formula  symmetry  system  theory  remark  thermopower S with 1e+18 carriers/cm³ at 600 K [μV/K]  thermopower S with 1e+19 carriers/cm³ at 600 K [μV/K]  thermopower S with 1e+20 carriers/cm³ at 600 K [μV/K]  thermopower S with 1e+21 carriers/cm³ at 600 K [μV/K]
SrCa2Te3  Immm  holes  HSE06 with spin–orbit coupling  -  543  346  161  49
antiperovskite Sc3TlC  -  holes  HSE06 with spin–orbit coupling  -  -9  -4  53  75
Ba3V4O13  C2/c  holes  r2SCAN with spin–orbit coupling  The holes are so heavy that they may hop rather than move in bands, which the calculation assumes  778  579  380  174
La2SiO4(CN2)  No. 14  holes  r2SCAN with spin–orbit coupling  -  759  561  363  172
AgIn5Se4S4  P-42m  holes  r2SCAN with spin–orbit coupling  The undoped crystal's own electrons and holes change the coefficient by 10 μV/K or more up to 10¹⁸ per cm³ at 600 K and up to 10¹⁹ at 900 K, and the second set's often at heavier doping and lower temperature too. Those values, of which some even have their sign reversed, hang on the gap, and on giving electrons and holes the same relaxation time. r2SCAN usually makes a gap too narrow. HSE06 gives these bands a gap of 1.21 eV  664  523  325  129
beta-silver bismuth selenide  -  holes  HSE06 with spin–orbit coupling  -  293  458  281  114
SrAs  P-62m  electrons  HSE06 with spin–orbit coupling  -  -483  -300  -140  -63
CuPtAsS2  No. 36  holes  r2SCAN with spin–orbit coupling  The undoped crystal's own electrons and holes change the coefficient by 10 μV/K or more up to 10²⁰ per cm³ at 300 K, up to 10²⁰ at 600 K and up to 10²¹ at 900 K, and the second set's often at heavier doping and lower temperature too. Those values, of which some even have their sign reversed, hang on the overlap, and on giving electrons and holes the same relaxation time. r2SCAN can close a real gap. HSE06 gives these bands a gap of 0.43 eV  -40  -35  22  75